Simulation summary

[DFT-LDA] Pt3Al7 (Im-3m), -1% biaxial strain in the (110) plane: density = 7.929 g/cm3, avg. NN distance r_NN = 2.521 Å, shortest bond length from Pt to its first coordination sphere = 2.508 Å, largest Pt–ligand distance in the first coordination shell = 2.761 Å, strain component in the direction normal to (110) = 1.113 %
[DFT (PBE)] thiospinel Co₂CuS₄, -0.8% biaxial strain in the (001) plane: density = 4.872 g/cm3, avg. NN distance r_NN = 2.247 Å, shortest bond length from S to its first coordination sphere = 2.245 Å, largest S–ligand distance in the first coordination shell = 2.257 Å, strain component in the direction normal to (001) = 0.724 % [experiment: unstrained Co2CuS4 (carrollite, Fd-3m): density = 4.84 g/cm³]
[DFT (PBE)] tetragonal Sn₂CaBaO₆ (P4mm, No. 99): density = 5.959 g/cm3, avg. NN distance r_NN = 2.185 Å, unit-cell parameter a = 5.851 Å, lattice parameter c = 4.157 Å, mean Sn-site bond distance (CN = 5) = 2.068 Å
[DFT (PBEsol)] cubic Co₂NiSe₄ (Fd3̄m, No. 227), -1% biaxial strain in the (001) plane: density = 7.202 g/cm3, avg. NN distance r_NN = 2.272 Å, shortest bond length from Ni to its first coordination sphere = 2.247 Å, largest Ni–ligand distance in the first coordination shell = 2.247 Å, strain component in the direction normal to (001) = 0.919 %
[DFT (PBE)] tetragonal ordered GaSb₀.₈As₀.₂ (I4̄m2, No. 119): density = 5.258 g/cm3, avg. NN distance r_NN = 2.642 Å, unit-cell parameter a = 4.342 Å, lattice parameter c = 30.51 Å, mean Sb-site bond distance (CN = 4) = 2.677 Å
[DFT (r2SCAN)] rhombohedral ZrMnO₃ (R3̄, No. 148): density = 5.265 g/cm3, avg. NN distance r_NN = 2.061 Å, unit-cell parameter a = 5.430 Å, lattice parameter c = 14.39 Å, mean Zr-site bond distance (CN = 6) = 2.118 Å
[PBE+D3(BJ)] hexagonal SnS₂ (P6₃/mmc, No. 194): density = 4.574 g/cm3, avg. NN distance r_NN = 2.625 Å, unit-cell parameter a = 3.588 Å, lattice parameter c = 11.91 Å, shortest distance between tin and a neighbouring atom = 2.625 Å [experiment: SnS2 (P-3m1): density = 4.5 g/cm³ (288 to 298 K)]
[DFT (PBEsol)] LaSbSc2O6 (R32): density = 5.762 g/cm3, avg. NN distance r_NN = 2.119 Å, unit-cell parameter a = 5.701 Å, lattice parameter c = 13.72 Å, mean Sc-site bond distance (CN = 6) = 2.087 Å
[DFT (PBEsol)] cubic FePt (Pm3̄m, No. 221) (remark: not the ground state): density = 15.26 g/cm3, avg. NN distance r_NN = 2.608 Å, unit-cell parameter a = 3.011 Å, mean Pt-site bond distance (CN = 8) = 2.608 Å [experiment: FePt (P4/mmm): density = 15.5 g/cm³ (equiatomic permanent-magnet alloy)]
[PBE+D3(BJ)] MoN (I4/mmm): density = 8.023 g/cm3, avg. NN distance r_NN = 2.072 Å, unit-cell parameter a = 2.842 Å, lattice parameter c = 11.27 Å, shortest distance between molybdenum and a neighbouring atom = 2.072 Å [experiment: MoN (hexagonal): density = 9.18 g/cm³ (theoretical density)]
[DFT (PBE)] rhombohedral ordered Zn₀.₇₅Hg₀.₂₅Te (R3m, No. 160): density = 6.023 g/cm3, avg. NN distance r_NN = 2.697 Å, unit-cell parameter a = 4.450 Å, lattice parameter c = 43.75 Å, mean Zn-site bond distance (CN = 4) = 2.699 Å
[DFT (PBEsol)] orthorhombic In₂Sc₂YN₅ (Immm, No. 71): density = 6.404 g/cm3, avg. NN distance r_NN = 2.270 Å, unit-cell parameter a = 3.269 Å, unit cell dimension b = 4.657 Å, lattice parameter c = 16.30 Å, mean In-site bond distance (CN = 6) = 2.338 Å
[DFT (PBE)] Sc3GaN4 (Pm-3m): density = 4.845 g/cm3, avg. NN distance r_NN = 2.235 Å, unit-cell parameter a = 4.470 Å, mean Ga-site bond distance (CN = 6) = 2.235 Å
[DFT (PBEsol)] orthorhombic InNiAu₂ (Pmmm, No. 47): density = 14.69 g/cm3, avg. NN distance r_NN = 2.828 Å, unit-cell parameter a = 3.988 Å, mean Ni-site bond distance (CN = 12) = 2.831 Å
[DFT (PBE)] Cr3Si-type Ta₃Si, -3% uniaxial strain along [110]: density = 14.20 g/cm3, avg. NN distance r_NN = 2.614 Å, shortest bond length from Ta to its first coordination sphere = 2.530 Å, largest Ta–ligand distance in the first coordination shell = 3.184 Å, mean strain normal to the load axis = 1.108 % [experiment: unstrained Ta3Si (PTi3 type, P42/n): density = 14.11 g/cm³]
[DFT (PBE)] hexagonal BiCrTi (P6̄2m, No. 189) (remark: doubtful): density = 8.703 g/cm3, avg. NN distance r_NN = 2.780 Å, unit-cell parameter a = 7.181 Å, lattice parameter c = 3.959 Å, mean distance between the Bi site and its first-shell neighbors = 2.819 Å